r2SCAN+rVV10 predicts that Pca2₁ HfO₂ with 6.25% La on cation sites, compensated by vacancies on 1.56% of O sites ((001) film with εxx = εyy = 0% in the film plane, one Hf₃₀La₂O₆₃ SQS supercell, homogeneous reversal, former spacer layers carrying the polarization afterwards and former polar layers acting as spacers) has a mean anion travel with respect to the cation sublattice of 0.523 Å and an effective charge of an anion over its travel of -1.94 e. r2SCAN+rVV10 predicts that rock salt GaN with Zn on 25% of the cation sites and Mo on 8.33% of the cation sites (stress-free, one quasi-random Ga32Zn12Mo4N48 cell) has an average Bader charge per Ga atom of 1.74 e, an average Bader charge per Zn atom of 1.21 e, an average Bader charge per Mo atom of 2.30 e and an average Bader charge per N atom of -1.65 e. r2SCAN ΔSCF on r2SCAN+rVV10 geometries gives a C atom (in C4H8O; bonded to 3 H and C) of reacted butanal (turned into C4H9O2 (with OH from the slab, on Ti)) on hydroxylated (001) surface of anatase TiO₂ with 4.7 terminal OH groups per nm² (surface coverage 0.78 nm⁻²) (remark: not checked against measurements; the real surface's full reconstruction is left out; other products may be lower) a core-level C 1s binding-energy shift (relative to C bonded to 3 H and C in gaseous butanal) of -0.81 eV, an initial-state part of the C 1s shift (relative to C bonded to 3 H and C in gaseous butanal) of 0.20 eV and a final-state (screening) part of the C 1s shift (relative to C bonded to 3 H and C in gaseous butanal) of -1.01 eV. DD-PBE0 on HSE06 geometries gives a nitrogen dopant on an oxygen site neighboring a silicon dopant on a hafnium site in HZO [Pc] (polar orthorhombic phase, Hf and Zr in alternate (001) planes, charge +2, spin 1/2, on the O site with 2 Hf and 2 Zr at a mean 2.19 Å, about C1 symmetry, nucleus: O with 1 Hf at 2.05 Å and 2 Zr at 2.05 to 2.13 Å, 2.87 Å from the atom with the most spin) a Fermi contact hyperfine coupling a_iso of ¹⁷O of -3.22 MHz, a ¹⁷O anisotropic HFCC A_aniso (A∥ = A_iso + 2A_aniso) of -1.27 MHz, a CQ(¹⁷O) of 1.17 MHz and a net unpaired spin inside the atomic Voronoi polyhedron of 0.007 electrons.